Crystal; Symmetry; Method; Average volume per atom [A^3/atom]
CrV2W3O17; P1; r2SCAN+rVV10; 12.8
Ce8Pt2HfO20; C2; r2SCAN+U; 13.2
Cu4Al6P16S; Fd-3m; r2SCAN+rVV10; 18.6
MnNi23Sn8; Amm2; DFT-r2SCAN; 12.7